* MoReS3Se [Pmm2], Ga substituting for Re (next to 4 S and 2 Se), 1 in 4: rVV10 density of states within about 0.4 eV of the Fermi level 0.479 states/eV per atom